First-principles data

Within SevenNet-0 (machine-learned potential), a (010) slab of Ta3NbV in #12 (4.5 Å slab) is found to have a surface formation energy of 2.3 J/m2.